First-principles data

Br5 Cl1 Li1 Na1 Pb2 in #1 by PET-OMat-S+D3(BJ) (machine-learned potential) → bulk modulus 21 GPa